First-principles data

| Crystal | Space group | Case | Functional | Remark | Computed minimum direct band gap [eV] | experiment |
|---|---|---|---|---|---|---|
| rock-salt lithium chloride | - | on the r2SCAN structure | QSGW with the vertex | - | 9.67 | band gap = 9.5 eV (NaCl structure, approximate value) |
| Zn2In2S5 | R3m | on the r2SCAN+rVV10 structure | CAM-B3LYP | - | 3.22 | band gap = 2.62 eV (IIIa, 300 K, direct, E perpendicular to c, reflection) |
| skutterudite iridium triantimonide | - | on the r2SCAN structure | PBE0 | - | 1.25 | - |
| orthorhombic thallium lead triiodide (TlPbI3) | Cmcm | - | PBE0 | - | 3.53 | band gap = 2.3 eV |
| orthorhombic La4FeSb2S10 | Pbcm | - | r2SCAN | - | 0.39 | - |
| rock-salt calcium monotelluride | - | on the r2SCAN+rVV10 structure | G0W0 from r²SCAN | - | 4.45 | - |
| CsDyZnTe3 | Cmcm | - | HSEsol | 4f levels left out | 2.02 | band gap = 2.12 eV (orthorhombic, approximate) |
| ZrCl4 | P2/c | - | r²SCAN-L | - | 3.80 | - |